PBEsol gives Co2 In3 Mn1 [P4/mmm] a formation energy of 0.13 eV per atom.
PET-OMat-S (machine-learned potential) gives SnTi3C2Se2 [P3m1] a lowest optical phonon at the zone centre (negative if imaginary) of 31.89 cm⁻¹.
PBEsol predicts that Bi2 I1 S4 Y1 [C2/m] has a formation energy of -0.99 eV per atom.
r2SCAN predicts that Hf4 La1 O14 Y3 [R-3m] (-1.5% biaxial strain in (0001), no Poisson relaxation) (remark: doubtful: two programs disagree under PBEsol) has an energy relative to the unstrained cell of 8.989 meV/atom.
PET-OMat-S (machine-learned potential) gives Au2 Ca1 [P6/mmm] a formation energy of -0.72 eV per atom.
r2SCAN predicts that Al4 Co2 Pd1 [Imm2] has a volume of 13.2 Å³ per atom.
In experiments on Pu1 Sb1 (fcc, Fm-3m), the density is 9.86 g/cm³. PBEsol predicts that Pu1 Sb1 [P4/mmm] has a density of 12.17 g/cm³, a mean distance to the nearest neighbour of 3.217 Å, a lattice constant a of 3.450 Å, a lattice constant c of 4.194 Å and a shortest distance from Pu to another atom of 3.217 Å.
r2SCAN predicts that Cd1 Sb2 Sn1 [Fdd2] has a volume of 35.0 Å³ per atom.
PBEsol+SOC gives Ta4Ga3Al [Pmm2] (+1.5% uniaxial strain along [001]) a calculated band gap of 0.00 eV.
LDA predicts that TlNiGaF6 [P312] has a magnetic moment of 0.22 μB per atom.
PBEsol predicts that Sr4CrFeO6 [C2/m] (+0.8% uniaxial strain along [001]) has a largest spin moment on one atom of 2.341 μB.
HSEsol predicts that CaMnO2 [Pmmn] (at 2 GPa) has a largest spin moment on one atom of 4.421 μB.